1. ZrO2:(La,Cl) in the polar Pca2₁ phase, 6.25% cation-site La and 3.12% anion-site Cl, fully relaxed, single Zr30La2O62Cl2 SQS: r2SCAN+rVV10 effective coordination number of Cl 3.2, mean bond length around Cl 2.543 angstrom
2. monoclinic HfO2 (P21/c), Ba on Hf's site next to Zr on Hf's site, charge -1, spin 1/2, about C1 symmetry, nucleus: O with 3 Hf at 2.05 to 2.12 Å, 2.66 Å from the atom with the most spin: HSE06 (remark: this charge is never the stable one) ¹⁷O principal hyperfine coupling constant (smallest in magnitude) -1.92 MHz, intermediate-magnitude principal value of the ¹⁷O hyperfine tensor -2.05 MHz, oxygen-17 hyperfine interaction tensor eigenvalue farthest from zero -14.0 MHz, core correction A_1c to the ¹⁷O Fermi-contact hyperfine coupling 3.15 MHz
3. gaseous nitrogen trifluoride (NF3), N atom (bonded to 3 F), isolated molecule: all-electron r2SCAN ΔSCF on r2SCAN+rVV10 geometries N 1s core-level shift with respect to N bound to 3 H atoms in gaseous NH3 8.73 eV
4. rock-salt MgO with 1 Ti for Mg and 1 Mg vacancy in 16 formula units, lowest arrangement found, stress-free, space group I4/mmm, pseudocubic axes a ≤ b ≤ c: PBEsol (remark: the same calculation in PBEsol on the r2SCAN+rVV10 structure missed its lab check) high-frequency dielectric constant along a 3.47, optical dielectric constant along the b axis 3.47, ε^∞_cc 3.42
5. gas-phase conversion of Sn(CH3)2Cl2 to Sn(CH3)Cl3 via protonolysis by HCl with release of CH4: PW6B95-D3(BJ)//ωB97X-D3(BJ) (remark: the same calculation in ωB97M-V missed its lab check on activation energies) 298 K activation enthalpy for the singlet channel measured from the separated-reactant asymptote 111.0 kJ mol⁻¹
6. reactant adduct in the vapor-phase ligand-exchange step SiH2(OCH3)2 + BH3 → SiH3OCH3 + BH2OCH3, in the singlet electronic state: ωB97X-D3(BJ) r(B–O) for the bond made in the reaction 1.64 angstrom, B-O Mayer bond order (bond formed by the reaction) 0.51
7. subsurface O_i in NiAl(100) (Al termination), O adlayer at 4.5 at./nm² (3 at./cell), most weakly held atom buried at its energetically preferred site no more than 2.15 Å down, rest of the layer still on the surface: r2SCAN+rVV10 on rescaled rev-vdW-DF2 geometries (remark: the same calculation in rev-vdW-DF2 missed its lab check on pure metals; the layer reconstructs the surface, and other reconstructions may be lower; a host atom moved far off its site) energy referenced to oxygen adsorbed on the surface 2.26 eV
8. gallium zinc oxide (amorphous, 2 Ga per 1 Zn), O atom (bonded to 2 Ga and 1 Zn; 2.97 Å from the defect) at an O vacancy (charge +2; the missing O was bonded to 2 Ga and 1 Zn; nearest metals Zn at 2.2 Å, Ga at 2.9 Å, Ga at 3.4 Å, Ga at 3.4 Å and Zn at 3.4 Å): r2SCAN (remark: not checked against measurements; a learned potential made the glass; includes a lasting rearrangement of the glass; without the cell's charged background, about 0.2 eV higher per unit of positive charge; with the core hole its sign may differ) O 1s BE shift (initial state only) vs. mean O BE of the defect-free film -0.26 eV, change in the atom's initial-state O 1s binding energy on introducing the defect -0.10 eV
9. HfO2/Si(001), O atom (bonded to 4 Hf at 2.16 to 2.22 Å; 4.1 Å from the defect's centre; 3.5 Å into the amorphous HfO2 from the interface) at an O vacancy (charge 0; 1.0 Å into the amorphous HfO2 from the interface) in a stack: HSE06 (remark: one small model of the interface) q_O (IAO, ground state) -0.80 e
10. lone Cu adatom on the Ga-alloyed Al(111) surface, with Ga in 25% of top-layer sites: r2SCAN+rVV10 (remark: not checked against measurements; the adatom is metastable, as it's lower once it enters or rearranges the surface; the added element's arrangement is assumed) adatom migration barrier for hopping in the most favorable direction 0.103 eV, E_a (exchange mechanism, adatom with surface atom) 0.196 eV
11. SiO2/GaN stack with interfaces on the polar GaN faces, N vacancy (charge -1; 3.9 Å into the GaN from the interface at the Ga face (0001) of GaN; nearest its centre are Ga at 1.8 Å, Ga at 1.8 Å and Ga at 1.9 Å) in a stack: PBEsol on HSE06 geometries (remark: atoms' shifts narrowly missed their lab check; one small model of the interface) initial-state N 1s core-electron binding energy shift (ΔCEBE) induced by the defect on one atom lying 3.1 Å from its centre, the lower in value of 2 classes at that radius -0.24 eV, defect-induced initial-state N 1s binding-energy shift for one atom 3.1 Å from the defect center (higher-valued of 2 site types at that distance) -0.14 eV, change in N 1s binding energy on introducing the defect (initial-state model, 3-atom average for the lower-valued of 2 kinds of site 3.2 Å from the defect centre) -0.39 eV, mean defect-induced chemical shift of the nitrogen 1s binding energy (initial state, 2 atoms, higher-valued of 2 environments at 3.2 Å from the defect centre) -0.31 eV, change in initial-state Ga 2p binding energy caused by the defect at one atom 3.2 Å from its centre -0.40 eV, change in initial-state N 1s binding energy caused by the defect at one atom 3.3 Å from its centre -0.30 eV
12. inward diffusion of H at the Mo(100) surface, the most weakly bound atom of an adsorbed layer of 10.1 H atoms/nm² (8 per cell), with the others left on the surface, from its most stable site up to 2.15 Å deep to that 2.15 to 4.3 Å deep, no tunneling: BEEF-vdW + harmonic transition-state theory on rescaled rev-vdW-DF2 geometries and vibrations (remark: not checked against measurements) log₁₀(k/s⁻¹) at 200 °C 9.2, log₁₀(k/s⁻¹) at 300 °C 9.9, log₁₀(k/s⁻¹) at 400 °C 10.4
13. tetragonal ordered In0.5Al0.5P (P-4m2, no. 115), manganese interstitial (Mn_i): r2SCAN (remark: a lower state may be missing) number of unpaired electrons (q = +2) 5, number of unpaired electrons (q = +1) 4, number of unpaired electrons (q = 0) 3, Mn local moment for q = +2 (PAW sphere) 3.99 Bohr magnetons, Mn local moment for q = +1 (PAW sphere) 3.61 Bohr magnetons, Mn local moment for q = 0 (PAW sphere) 3.15 Bohr magnetons
14. clean Ni(111), ordered monolayer of the phosphonic acid C10H6F17O3P (R-PO(OH)2 → RPO3H* + ½ H2, R = 1H,1H,2H,2H-perfluorodecyl), 2.4 molecules/nm², 1 per cell: r2SCAN+rVV10 on rev-vdW-DF2 geometries (remark: this kind of calculation missed its lab check; such changes were mostly too negative) work function change upon coating 0.22 eV
15. product complex of the gas-phase ligand exchange MoH2(EtCp)2 + SiH2Cl2 → MoH(EtCp)2Cl + SiH3Cl, in the singlet electronic state: ωB97X-D3(BJ) S − S(separated reactants) at 298 K and 1 bar -160.9 J/(mol K), total Hirshfeld charge of the reactant 1 fragment 0.35 e
16. gas-phase protolysis TS, RuOF4 + HN(CH3)2 ⟶ RuO(N(CH3)2)F3 + HF, S = 0 pathway: ωB97X-D3(BJ) length of the forming H–F bond 1.11 angstrom, Mayer bond order of the developing hydrogen–fluorine bond 0.58